Compound; Space group; Case; Method; Remark; Result
the reaction Al(CH3CH(CH2)CH3)2Cl* → Al(CH3CH(CH2)CH3)2* + Cl* on Al-terminated Ni2Al3(10-11); -; -; rev-vdW-DF2; this method missed its lab check; "barrier height from the adsorbed reactant to the transition state 0.27 eV; transition-state energy referenced to the vapor-phase reactant -1.71 eV"
wurtzite InN; P63mc; Ir on In's site; DD-RSH-CAM; -; "Ir–N nearest-neighbour bond length for charge +2 1.93 Å; off-center distance of the Ir dopant, charge state +2 0.04 Å"
V at the Ru(0001)/TiN(111) coincidence interface with Ti-terminated TiN; -; most energetically favourable site, 1 impurity atom per 1.01 nm², cell matching 16:13, misorientation 13.9°, strain on TiN 0.3%/0.3%; r2SCAN meta-GGA; an idealized interface, with no sites tried inside the TiN; "nearest Ru neighbor distance of the V solute 2.56 Å; Q_Bader(V solute) 1.18 e; Hirshfeld magnetic moment of the V solute 0.00 μ_B; site volume of the V solute from Voronoi tessellation 13.4 Å^3"
six-coordinate site of α-AlF₃(011̄2); -; reaction Al(acac)3* → Al vacancy + Al(acac)3(g) at a top Al atom (originally bonded to 6 F), 1.92 nm² surface cell; HSE06-D3(BJ)//r2SCAN+rVV10; "not checked against measurements; a state may be metastable; crowded by its periodic images"; energy required for desorption of the etch product 4.57 eV
Pd; Fm3̄m; P interstitial defect (Pᵢ), PH₃ and H₂ partial pressures of 1 bar each, compound formation neglected; r2SCAN+rVV10 on rescaled r2SCAN geometries; "not checked against measurements; run without spin, though r2SCAN would give the crystal moments; beyond the dilute limit, so only a formal value"; "log10 of the phosphorus solubility (atoms per host atom) at 100 °C 19.5; log10 of the phosphorus solubility (atoms per host atom) at 400 °C 11.0; log10 of the phosphorus solubility (atoms per host atom) at 800 °C 7.2"
atomic B on the N-terminated ε-TaN(10-11) surface; -; 1.2 B atoms/nm², most stable site; rev-vdW-DF2; -; "vibrational wavenumber of B in the frozen host (lowest of its three modes) 477 cm^-1; vibrational wavenumber of B in the frozen host (intermediate mode of three) 618 cm^-1; B vibrational frequency (highest of three modes, frozen lattice) 856 cm^-1"
Ag_i in amorphous Zn₂SiO₄; -; total charge +1, sample mean over the set of cells; r2SCAN meta-GGA; a learned potential made the glass; "Bader atomic charge of Ag at the migration starting point 0.68 e; net spin moment at the initial site of the migration path 0.0 μ_B; first-neighbor distance of Ag at the starting point of the migration path 2.17 Å; strain energy of the amorphous host at the initial state of the hop 0.56 eV"
In DB (neighbors: 2 As, 1 O) near the Al₂O₃/InAs(001) interface (In-terminated InAs); -; in InAs, 0.5 Å from the lower cation-terminated InAs(001)/Al₂O₃ interface (no. 2); HSE06 hybrid DFT; "one site in one model; one charge is only metastable; a charge may be bound only by the small cell; this method failed its lab check on Si and SiC"; "defect transition level (0/-1) above E_V of InAs 1.31 eV; energy from the 0/-1 defect transition level up to the InAs CBM -1.06 eV; E(0/-1) − E_V, with E_V of amorphous Al₂O₃ 3.13 eV; conduction band minimum of amorphous Al₂O₃ minus the (0/-1) charge transition level 2.31 eV"
bare Si0.5Ge0.5(100), with buckled dimers (p(2×2)); -; one impact of a neutral 50 eV Ar atom, incident along the normal, aimed at a point 0.1 Å from the highest Si atom, on a line that passes 0.10 Å from Si 0.9 Å below the top and 1.97 Å from Ge 3.1 Å below the top, slab at 0 K, at the moment of the greatest force on the projectile; r2SCAN molecular dynamics; one trajectory, not a mean; "force on the incident particle 88.6 eV/Å; separation between the projectile and its nearest Si neighbour 1.33 Å; instantaneous projectile kinetic energy 15.08 eV"
reaction Cu(Cp)* + O* → Cu(cyclo[CCHCHCHCH])* + OH* on Cu(111); -; -; harmonic transition-state theory on r2SCAN+rVV10//rev-vdW-DF2; the same calculation in rev-vdW-DF2 missed its lab check on barriers; "log10 of the forward rate constant in s⁻¹ at 200 °C, per site at unit coverages 2.9; log10 of the forward rate constant in s⁻¹ at 300 °C, per site at unit coverages 4.6; log10 of the forward rate constant in s⁻¹ at 400 °C, per site at unit coverages 5.7"
a-InZnO (In:Zn = 1:2); -; "In atom (bonded to 6 O; 3.86 Å from the defect) at interstitial H (charge -1; as a hydroxyl; nearest metals Zn at 2.5 Å, Zn at 2.6 Å, Zn at 2.6 Å, In at 2.7 Å and In at 2.7 Å)"; r2SCAN meta-GGA; "not checked against measurements; a learned potential made the glass; it may ionize in a larger cell; metals trap two of the electrons, and in HSE06 such forms are almost never as stable as charge +1; includes a lasting rearrangement of the glass; without the cell's charged background, about 0.2 eV higher per unit of positive charge; with the core hole its sign may differ"; "initial-state In 1s core-level binding energy shift relative to the In average in the defect-free film -0.07 eV; In 1s binding energy shift in the initial-state approximation, relative to the same atom without the defect 0.04 eV"
NbN; P6̄m2; Pt in solid solution, chemical-potential range limited by precipitation of the pure elements or by vacancies forming spontaneously, without other compounds as competing phases; PBEsol on r2SCAN geometries; not checked against measurements; "equilibrium interstitial diffusion activation energy Q in the Nb-rich limit, measured from its lowest-energy site 9.18 eV; equilibrium interstitial diffusion activation energy Q in the N-rich limit, measured from its lowest-energy site 11.85 eV"
Hf₂Si₂O₅N₂ in non-crystalline form; -; reaction Si-O + HCl → Si-Cl + H-O of one molecule with one Si-O bond, one typical bond, r = 1.67 Å, θ(Si–O–Si) = 129°, nearest neighbors of attacked Si: 2 O and 2 N, of leaving O: 2 Si; r2SCAN+rVV10; "this method missed its lab check on reaction energies; a learned potential made the glass; other bonds change too; the search is unsure in glasses with a metal"; "reaction free energy ΔG (T = 25 °C, p = 1 bar for each gas) 1.42 eV; reaction free energy ΔG (T = 400 °C, p = 1 bar for each gas) 2.03 eV; reaction free energy ΔG (T = 900 °C, p = 1 bar for each gas) 2.82 eV"
SiO₂(0001); P3₁21; α-quartz structure, 16.2 Å slab, cut between atomic planes 0.54 Å apart, with O outermost on both sides, reconstructed in a cell of 4.91 × 8.51 Å, for the O atom 0.06 Å below the outermost atom; r2SCAN meta-GGA; "the slab may have begun to change phase, so it may depend on the thickness; the clean faces are a reconstruction, which may need heat to form; may depend on the slab's thickness"; "net Bader charge -1.63 e; d_min(O-Si) 1.607 Å"
(2×1) dimer reconstruction of silicon (100) bearing one chemisorbed hydrogen atom on each dimer atom; -; reaction Si-H* + Al(NMe2)3 → Si-Al(NMe2)2* + HNMe2 (ligand exchange on a hydrogen-ended surface), 1.18 nm² supercell; r2SCAN+rVV10; -; "transition-state shift in the cell's outward dipole with respect to the surface before the reaction step 0.75 e Å; Hirshfeld charge at the TS geometry of the Si atom taking part in the reaction -0.05 e; Hirshfeld charge at the TS geometry of the H atom taking part in the reaction 0.01 e; Hirshfeld charge at the TS geometry of the Al atom taking part in the reaction 0.54 e; Hirshfeld charge at the TS geometry of the N atom taking part in the reaction -0.13 e; reaction-induced change in the cell's outward surface dipole, with any gaseous byproduct removed, relative to the surface before the step 0.24 e Å"
aqueous [Cu(C4H4O5)(H2O)2]⁻; -; "T-shaped, singlet, ligand bound by 1 carboxyl O, protonated at alcohol O; ligand, in any protonation state: L-malate"; B3LYP-D4/C-PCM with 12 explicit outer waters; -; "Cu–O(ligand carboxyl) bond distance (mean) 1.976 Å; mean Cu–O(water) bond distance 2.103 Å; total number of HBs donated to the outer solvating waters 3; total number of HBs accepted from the outer solvating waters 8"
antipolar orthorhombic (Pbca) ZrO2; -; clamped to the polar phase's (011) plane at 0% biaxial strain, in its own lowest orientation; HSE06 on r2SCAN+rVV10 geometries; not checked against measurements; calculated energy gap 5.5 eV
hydrolytic cleavage of the germanium–oxygen bond of the GeO₂ model compound Ge(OGeH₃)₂(OH)-OGeH₃ by H₃O⁺ in aqueous acid; -; with 3 extra explicit water molecules and 1 M etchant, via an associative route; LC-ωPBE-D3(BJ)/SMD//B3LYP-D4; "this method missed its lab check; probably too high, as the hydronium must stay beside the bond"; "overall free-energy barrier ΔG‡ (25 °C, largest climb from the reactants or any earlier minimum) 50.4 kJ/mol; log₁₀(k_TST/s⁻¹) per bond (25 °C, [etchant] = 1 M) 4.0"
hydrolysis of the Si–H bond of the silicon cluster model Si(SiH₃)₃-H in water; -; no-adduct direct mechanism, +1 explicit H2O, neat water; PBE0-D3(BJ)/SMD//B3LYP-D4; "this method missed its lab check; the change with temperature is unreliable"; "log₁₀(k_TST/s⁻¹) per bond (pure H₂O, 80 °C) -12.5; log₁₀(k_TST/s⁻¹) per bond (pure H₂O, 160 °C) -9.1"
extra Ag atom in porous OSG (SiCOH) with CH3:Si = 2:3; -; total charge +1, sample mean over the set of cells; r2SCAN+rVV10 on r2SCAN geometries; "not checked against measurements; the glass is a bond-switching model; a lower path may be missing"; E_m (10 Å, from lowest-energy site) 0.79 eV
unfunctionalized NiAl(110); -; ordered monolayer of the phosphonic acid C12H27O3P (R-PO(OH)2 → RPO3H* + ½ H2, R = dodecyl), areal density 3.46 nm⁻², 2-molecule supercell; optB88-vdW on rev-vdW-DF2 geometries; not checked against measurements; SAM formation energy per molecule vs the unfunctionalized surface and gas-phase precursor (negative if exothermic) -3.74 eV
O dangling bond (backed by one Si) near the interface of amorphous SiO₂ on monolayer MoS₂; -; depth in a-SiO₂ = 0.7 Å, relative to interface 2; r2SCAN+rVV10; "one site in one model; shallow levels aren't counted; includes a wider rearrangement of the stack; the defect moves or rebonds away from this site"; "q_stable at E_F = E_V(monolayer MoS₂) 1 e; most stable charge state for E_F at the CBM of single-layer MoS₂ -1 e"
amorphous Ga-Zn oxide (Ga:Zn = 1:2); -; "O atom (of a hydroxyl; neighbours Ga at 1.97 Å (which has 4 O), Zn at 1.98 Å (4 O); H at 0.979 Å; 0.98 Å from the defect) at interstitial H (charge +1; as a hydroxyl; nearest metals Zn at 2.3 Å, Ga at 2.4 Å, Ga at 2.8 Å, Zn at 3.0 Å and Zn at 3.1 Å)"; r2SCAN with half a core hole; "such values missed their lab check; a learned potential made the glass; includes a lasting rearrangement of the glass"; "O K-edge absorption onset shift relative to the same atom without the defect 2.12 eV; ΔE_centroid (O K-edge XAS, relative to the same atom without the defect) 1.06 eV"
otherwise bare InAs(110); -; "reaction AsH3(g) + CH3* → AsH2* + CH4(g) (exchange with a surface group; the molecule's H atom bonds to the surface group's C atom, and the rest of the molecule stays on the surface) at a surface In atom, H* on an As next to the site, 1.57 nm² cell"; HSE06-D3(BJ)//r2SCAN+rVV10; not checked against measurements; "transition-state energy relative to the adsorbed state 0.94 eV; E_TS − E(separated reactants) 0.12 eV; reverse barrier from the adsorbed products 1.65 eV"